DFT results

Crystal & Case & Method & Remark & Quadrupole coupling C_Q of ²H [MHz] & Field-gradient asymmetry η \\
\hline
amorphous In-Ga oxide (In:Ga = 2:1) & H atom (of a hydroxyl; nearest O at 0.978 and 2.09 Å; its O has In at 2.11 Å (which has 5 O), Ga at 2.18 Å (5 O), In at 2.29 Å (5 O)) at interstitial H (charge -1; as a hydroxyl; nearest metals Ga at 2.5 Å, In at 2.6 Å, In at 2.7 Å, Ga at 2.8 Å and In at 3.5 Å) & r²SCAN & such values missed their lab check, which had only other elements; a learned potential made the glass; it may ionize in a larger cell; metals trap two of the electrons, and in HSE06 such forms are almost never as stable as charge +1 & 0.256 & 0.05 \\
amorphous mixed oxide of indium, gallium and zinc in the atomic proportions 1:4:1 & H atom (neighbours Ga at 1.77 Å (which has 5 O), In at 1.87 Å (5 O), Ga at 2.16 Å (4 O); nearest O at 2.33 and 2.46 Å) at interstitial H (charge -1; as H on metal; nearest metals Ga at 1.8 Å, In at 1.9 Å, Ga at 2.2 Å, Ga at 3.2 Å and Ga at 3.3 Å) & LAK on r²SCAN geometries & such values missed their lab check, which had only other elements; a learned potential made the glass; usually not the lowest form at this charge; includes a lasting rearrangement of the glass & 0.067 & 0.41 \\
a-In-Ga-O (cation ratio In:Ga = 1:2) & H atom (of a hydroxyl; nearest O at 1.089 and 1.37 Å; its O has Ga at 1.87 Å (which has 4 O), Ga at 1.88 Å (4 O)) at interstitial H (charge -1; as a hydroxyl; nearest metals Ga at 2.4 Å, Ga at 2.4 Å, Ga at 2.5 Å, Ga at 2.7 Å and In at 2.9 Å) & r²SCAN & such values missed their lab check, which had only other elements; a learned potential made the glass; metals trap two of the electrons, and in HSE06 such forms are almost never as stable as charge +1; includes a lasting rearrangement of the glass & 0.060 & 0.33 \\
a-Ga-Zn-O (cation ratio Ga:Zn = 1:1) & H atom (of a hydroxyl; nearest O at 0.984 and 1.81 Å; its O has Zn at 1.89 Å (which has 2 O), Zn at 1.97 Å (4 O)) at interstitial H (charge -1; as a hydroxyl; nearest metals Zn at 2.3 Å, Zn at 2.4 Å, Ga at 2.6 Å, Zn at 2.9 Å and Ga at 2.9 Å) & HSE06 on r²SCAN geometries & such values missed their lab check, which had only other elements; a learned potential made the glass; metals trap two of the electrons; includes a lasting rearrangement of the glass & 0.239 & 0.03 \\
Ga₂O₃ in the amorphous phase & H atom (of a hydroxyl; nearest O at 0.976 and 1.94 Å; its O has Ga at 1.88 Å (which has 4 O), Ga at 1.94 Å (5 O)) at interstitial H (charge +1; as a hydroxyl; nearest metals Ga at 2.5 Å, Ga at 2.5 Å, Ga at 2.8 Å, Ga at 2.9 Å and Ga at 3.2 Å) & LAK on r²SCAN geometries & such values missed their lab check, which had only other elements; a learned potential made the glass; includes a lasting rearrangement of the glass & 0.261 & 0.04 \\
a-In-Zn-O (cation ratio In:Zn = 1:3) & H atom (neighbours Zn at 1.63 Å (which has 3 O), Zn at 1.66 Å (3 O); nearest O at 2.32 and 2.59 Å) at an O vacancy with one H 3.4 Å away (charge -1; as H on metal; the missing O was bonded to 4 Zn; the metals nearest to the vacant site are In at 1.8 Å, Zn at 1.9 Å, Zn at 1.9 Å, Zn at 2.7 Å and Zn at 3.1 Å) & r²SCAN & such values missed their lab check, which had only other elements; a learned potential made the glass; it may ionize in a larger cell; metals trap two of the electrons, and in HSE06 such forms are almost never as stable as charge +1 & 0.073 & 0.44 \\
amorphous In-Ga-Zn oxide (In:Ga:Zn = 2:1:3) & H atom (neighbours Zn at 1.54 Å (which has 3 O), In at 2.20 Å (5 O); nearest O at 2.34 and 2.42 Å) at an O vacancy with one H 3.6 Å away (charge -1; as H on metal; the missing O was bonded to 1 In, 2 Ga and 1 Zn; the metals nearest to the vacant site are Ga at 1.3 Å, In at 1.7 Å, Zn at 2.7 Å, Ga at 3.1 Å and Zn at 3.3 Å) & r²SCAN & such values missed their lab check, which had only other elements; a learned potential made the glass; metals trap two of the electrons, and in HSE06 such forms are almost never as stable as charge +1 & 0.068 & 0.23 \\
amorphous In-Zn oxide (In:Zn = 5:1) & H atom (of a hydroxyl; nearest O at 0.996 and 1.64 Å; its O has In at 2.28 Å (which has 6 O), In at 2.29 Å (6 O), In at 2.45 Å (6 O)) at interstitial H (charge -1; as a hydroxyl; nearest metals In at 2.6 Å, In at 2.8 Å, In at 2.8 Å, In at 2.8 Å and In at 2.8 Å) & r²SCAN & such values missed their lab check, which had only other elements; a learned potential made the glass; it may ionize in a larger cell; metals trap two of the electrons, and in HSE06 such forms are almost never as stable as charge +1; includes a lasting rearrangement of the glass & 0.202 & 0.02 \\
amorphous mixed oxide of indium, gallium and zinc in the atomic proportions 3:1:1 & H atom (neighbours Zn at 1.60 Å (which has 3 O), In at 2.25 Å (4 O); nearest O at 2.68 and 2.77 Å) at an O vacancy holding one H (charge -1; as H on metal; the missing O was bonded to 2 In and 2 Zn; nearest metals Zn at 1.7 Å, In at 2.2 Å, Zn at 2.3 Å, In at 2.6 Å and Zn at 3.7 Å) & r²SCAN & such values missed their lab check, which had only other elements; a learned potential made the glass; it may ionize in a larger cell; metals trap two of the electrons, and in HSE06 such forms are almost never as stable as charge +1 & 0.072 & 0.04 \\